Computed values

With PBEsol on r2SCAN+rVV10 geometries, we obtain for a freestanding HfO2 membrane with (100) faces and 5 cation layers, derived from the centrosymmetric Pbcn polymorph (indexing cell: 4.9 × 5.7 × 5.2 Å, adsorbates: none) (remark: not checked against measurements; it may have no barrier to the lower form; only metastable) a surface energy γ (mean of both faces) of 1.93 J/m2, a relative energy ΔE referenced to monoclinic P21/c bulk of 849.1 meV per cation and an absolute difference in E_vac between the top and bottom surfaces of 0.00 eV. Calculations on Bi on Si's site next to interstitial Ni in diamond cubic Si (Fd-3m) (net spin 0 μB at charge +1 and 1 μB at charge 0) with HSE (remark: the pair isn't bound at some charges) yield an E(+1/0) - E_VBM of 1.05 eV and a donor ionization energy (+1/0) of 0.09 eV. Calculations on ZnEt2 adsorbed on bare β-Si3N4(10-10) (coverage 0.76 per nm², reacted: split into ZnC2H5 (on N) and C2H5 (on Si), 1 Zn-C bond opened) with ωB97M-V//r2SCAN+rVV10 (remark: not checked against measurements; other products may be lower) yield an adsorption energy with surface reaction, referenced to the gas-phase molecule (exothermic negative) of -5.29 eV. With rev-vdW-DF2, we obtain for the reaction IrF6* + Si* → IrF5* + SiF* on Ir(100) (remark: this method missed its lab check; the path may rise further; only an estimate, as no saddle converged) an activation barrier with respect to the separately adsorbed reactants of 0.10 eV. Calculations on the reaction O-H* + Zr(NEtMe)4 → O-Zr(NEtMe)3* + HNEtMe (first ligand exchange) on hydroxylated hexagonal La2O3(0001), with 10.0 OH per nm² (1.20 nm² cell) with r2SCAN+rVV10 (remark: crowded by its periodic images) yield a q_B(reacting Zr, TS) of 2.50 e and a q_B(reacting N, TS) of -1.21 e. With HSE, we obtain for the germanium-lithium pair (Ge(Ga)–Li(Ga)) in hexagonal GaN (ground-state configuration in each charge state) (remark: its two charges lie on unlike sites or axes; not checked against measurements) an E(+1/0) - E_VBM of 0.26 eV, a pressure derivative of the (+1/0) level position above the valence-band maximum of -10 meV/GPa and a pressure coefficient of the depth of the (+1/0) charge transition level below the conduction band edge of 48 meV/GPa. Calculations on an O atom (bonded to 2 Si at 1.60 to 1.63 Å with an angle of 120°; at the interface) in a stack of SiO2 on 3C-SiC(001) with r2SCAN ΔSCF on HSE06 geometries (remark: atoms' shifts narrowly missed their lab check; one small model of the interface) yield a core-level shift (CLS) of O 1s from its mean binding energy at interior sites of the amorphous SiO2 of -0.83 eV. With DLPNO-CCSD(T)/CBS//B3LYP-D4 plus ωB97M-V/SMD solvation, we obtain for H3O⁺-assisted Si–C bond cleavage by HF in the low-k organosilicate cluster model Si(OH)2F-CH3 in aqueous solution (associative reaction path, 1 M etchant as a preformed complex, 3 added explicit waters) (remark: this method missed its lab check) a Gibbs free energy of activation ΔG‡ at 25 °C for the greatest climb from the reactants or any previously reached minimum of 155.9 kJ/mol and a log10 of the reaction rate per bond in 1/s from the Eyring equation at 25 °C with the preassociated etchant complex at 1 M of -14.5. With ωB97M-V/SMD//B3LYP-D4, we obtain for the second intermediate in the aqueous cleavage of the Si-H bond of Si(SiH3)F2-H (a cluster model of silicon) by NH2O⁻ (3 further explicit waters, etchant at 1 mol/L, associative path; at this point: adduct) a bond order (Wiberg) of the Si–H linkage to the departing fragment of 0.72, an IAO partial charge of the central Si of 1.37 e and a leaving-hydrogen IAO charge of -0.32 e. Calculations on C on B's site next to O on N's site in BN (F-43m) (charge 0, C3v symmetry) with RPBE at r2SCAN's lattice yield a ⟨d(C–N)⟩ (defect C, 3 neighbors, 96-site cell, 1 k-point) of 1.466 Å and a ⟨d(O–B)⟩ (defect O, 3 neighbors, 96-site cell, 1 k-point) of 1.530 Å. Calculations on an O atom (bonded to 1 In, 1 Ga and 1 Zn; 3.40 Å from the defect) at an O vacancy holding two H (charge +2; as one H on metal and a hydroxyl; the missing O was bonded to 1 In, 1 Ga and 1 Zn; nearest metals Zn at 1.9 Å, Ga at 1.9 Å, In at 2.3 Å, Ga at 3.3 Å and In at 3.7 Å) in amorphous indium gallium zinc oxide with an atomic ratio of In:Ga:Zn = 3:2:1 with HSE06 on r2SCAN geometries (remark: such values missed their lab check; a learned potential made the glass) yield a ¹⁷O QCC (C_Q) of 5.13 MHz. Calculations on SiHCl3 + CH3CH2OH → SiHCl2OCH2CH3 + HCl (gas-phase protonolysis) with ωB97X-D3(BJ) yield an entropy of activation at 298 K with respect to the free reactants (singlet channel, 1 bar standard state) of -174.5 J/(mol K) and a ΔE_ZPE (singlet TS minus separated reactants) of -0.9 kJ/mol. With r²SCAN, we obtain for an O atom (neighbours Zn at 1.96 Å (which has 4 O), In at 2.11 Å (5 O), In at 2.17 Å (4 O), In at 2.37 Å (6 O); 2.52 Å from the defect) at an O vacancy (charge +2; the missing O was bonded to 4 In; nearest metals In at 2.2 Å, In at 2.3 Å, In at 2.4 Å, In at 2.8 Å and Zn at 3.2 Å) in amorphous In-Zn-O with In:Zn = 1:1 (remark: not checked against measurements; a learned potential made the glass; without the cell's charged background, about 0.2 eV higher per unit of positive charge; with the core hole its sign may differ) an O 1s XPS binding energy shift (initial-state approximation) referenced to the mean of all O sites in the defect-free film of 1.08 eV and a defect-induced initial-state shift in the O 1s binding energy of the same atom of 0.60 eV. With HISS, we obtain for F on O's site next to interstitial H in alpha-quartz SiO2 (P3221) (net spin 0 μB at charge +2 and 1 μB at charge +1, in a metastable form at charge +1) (remark: one charge is never the lowest (negative U); the pair isn't bound at some charges; such values missed their lab check) a vertical electron photoionization energy of the defect in charge state +1 of 6.50 eV and a vertical transition energy for radiative hole capture, initial charge state +1 of 2.48 eV. With LAK with a full core hole on r2SCAN geometries, we obtain for an O atom (neighbours Zn at 1.85 Å (which has 4 O), Ga at 1.86 Å (4 O), Ga at 1.88 Å (4 O)) in amorphous Ga-Zn-O with Ga:Zn = 2:1 (pristine structure from quench run 8, 1 eV line broadening, absolute energy scale set by the measured peak of ZnO) (remark: such values missed their lab check; a learned potential made the glass) a rising-edge energy at 0.25 Mb in the O K-edge absorption spectrum of 532.55 eV, an O K-edge absorption centroid position in the 528–548 eV window of 538.80 eV, an energy of the 1st of 3 peaks in the oxygen K-edge X-ray absorption spectrum of 534.1 eV, a hν at the 2nd of 3 O K-edge absorption maxima of 536.9 eV and a position of the 3rd of 3 oxygen K-edge X-ray absorption peaks of 544.7 eV. Calculations on Si-site Ga impurity at the Lomer edge dislocation with C core in SiC (F-43m) (Burgers vector 1/2⟨110⟩, line along ⟨110⟩, glide plane (001), core structure: 5/7 ring, one defect per 12.3 Å of line) with r²SCAN (remark: the crystal between the cell's cores is strongly sheared) yield a nearest-neighbor distance of Ga at the dislocation core, charge state -1 of 2.05 Å, a Löwdin atomic charge of Ga at the dislocation core (defect charge state -1) of 0.51 e, a distance from the dislocation core center to the most stable site, q = -1 of 3.1 Å and an excess Voronoi volume of its most stable site in the clean dislocation core, for charge state -1 of 19.8 %. Calculations on the reaction Ni(iPr-amd)2* → Ni(iPr-amd)* + iPr-amd* on Al/Ni-terminated NiAl(110) precovered with 3.0 C2H5 per nm² (1.64 nm² cell, iPr-amd: N,N'-diisopropylacetamidinate) with harmonic transition-state theory on r2SCAN+rVV10//rev-vdW-DF2 (remark: the same calculation in rev-vdW-DF2 missed its lab check on clean surfaces' barriers; the surface itself rearranges; any barrier to entering the layer is left out; DFT didn't follow the whole path; may be too fast, as any rise to the separated fragments isn't counted) yield a log10 of the reactive sticking probability at 300 °C, assuming no blocking by the layer of -4.6. Calculations on a Zn atom (bonded to 4 O; 2.53 Å from the defect) at an O vacancy with one H 3.2 Å away (charge -1; as H on metal; the missing O was bonded to 4 Zn; the metals nearest to the vacant site are Zn at 1.5 Å, Zn at 1.6 Å, Zn at 2.0 Å, Zn at 2.7 Å and Zn at 3.2 Å) in amorphous In-Zn-O with In:Zn = 1:3 with r²SCAN (remark: not checked against measurements; a learned potential made the glass; it may ionize in a larger cell; metals trap two of the electrons, and in HSE06 such forms are almost never as stable as charge +1; without the cell's charged background, about 0.2 eV higher per unit of positive charge; with the core hole its sign may differ) yield a Zn 1s XPS binding energy shift (initial-state approximation) referenced to the mean of all Zn sites in the defect-free film of 0.12 eV and a defect-induced initial-state shift in the Zn 1s binding energy of the same atom of 0.01 eV. Calculations on monoclinic P21/c ZrO2 co-doped with Ga (3.12%) and V (3.12%) on the cation sublattice (cell and ions relaxed to zero stress, single Zr30GaVO64 SQS cell) with r2SCAN+rVV10 (remark: not checked against measurements) yield a direction-averaged optical permittivity of 4.96. With HSE06 on r2SCAN+rVV10 geometries, we obtain for Sr-doped polar orthorhombic Hf0.5Zr0.5O2 (Pca2₁) with Sr on 3.12% of cation sites and charge-compensating vacancies on 1.56% of O sites (ε = 0% (biaxial), (111) film, Zr16Hf15SrO63 SQS supercell, uniform P reversal, spacer and polar layers trading places) a calculated band gap (at the transition state) of 5.41 eV. Calculations on an In atom (bonded to 5 O at 2.10 to 2.17 Å) in amorphous indium gallium zinc oxide with an atomic ratio of In:Ga:Zn = 3:1:1 (defect-free quenched configuration #5) with r²SCAN (remark: such values missed their lab check, which had only other elements; a learned potential made the glass) yield a ¹¹⁵In nuclear quadrupole coupling constant (C_Q) of 208 MHz and a quadrupolar asymmetry of 0.11. Calculations on an O atom (bonded to 1 In and 2 Ga; 2.74 Å from the defect) at interstitial H (charge -1; as a hydroxyl; nearest metals In at 2.5 Å, Ga at 2.6 Å, In at 2.6 Å, In at 2.7 Å and In at 3.3 Å) in amorphous In-Ga oxide (In:Ga = 2:1) with LAK on r2SCAN geometries (remark: such values missed their lab check; a learned potential made the glass; metals trap two of the electrons, and in HSE06 such forms are almost never as stable as charge +1) yield a ¹⁷O QCC (C_Q) of 5.25 MHz. Calculations on an O atom (bonded to 1 Ga and 3 Zn; 2.40 Å from the defect) at two interstitial H from a split H2 (charge 0; as one H on metal and a hydroxyl; the metals nearest to either H are Zn at 1.7 Å, Zn at 1.8 Å, Ga at 2.3 Å, Zn at 2.5 Å and In at 2.7 Å) in amorphous indium gallium zinc oxide with an atomic ratio of In:Ga:Zn = 1:3:6 with r²SCAN (remark: not checked against measurements; a learned potential made the glass; with the core hole its sign may differ) yield an O 1s XPS binding energy shift (initial-state approximation) referenced to the mean of all O sites in the defect-free film of 0.16 eV and a defect-induced initial-state shift in the O 1s binding energy of the same atom of -0.50 eV. With HSE06 + transition-state theory with r2SCAN prefactors, we obtain for two H trapped at one O vacancy in amorphous In–Ga–Zn–O with an In:Ga:Zn cation ratio of 10:1:1 (site mean) (remark: a learned potential made the glass; not checked against measurements; in r2SCAN it would probably ionise first at some sites; a larger cell would probably lower r2SCAN's barrier at most sites) a common logarithm of the lowest-barrier rate per second for one of two metal-bound H moving to form a hydroxyl, the other H staying on metal, q = 0, 100 °C of -4.8 and a common logarithm of the lowest-barrier rate per second for one of two metal-bound H moving to form a hydroxyl, the other H staying on metal, q = 0, 250 °C of 0.4.